Simulation summary

compound  symmetry  system  method  remark  result
cubic IrRbCs₂O₆  Fm-3m  -  DFT (LDA)  -  calculated minimum direct energy gap 0.522 eV
tetragonal Fe₅Mn₂Ti  I4/mmm  at 2.5 GPa  DFT-r2SCAN  doubtful: it relaxed to a cell whose proportions differ from the given one's by over 8%  net magnetization 2.3 Bohr magnetons per atom